DFT results

According to r2SCAN, Zn2GaAl2 in C2/m has a calculated Eg of 0.00 eV.
At the r2SCAN level, MoFe4Cu in F-43m shows a Fermi-level DOS projected onto Mo 4d orbitals (per eV per Mo atom) of 0.38, a Fermi-level DOS projected onto Fe 3d orbitals (per eV per Fe atom) of 0.34 and a Fermi-level DOS projected onto Cu 3d orbitals (per eV per Cu atom) of 0.062.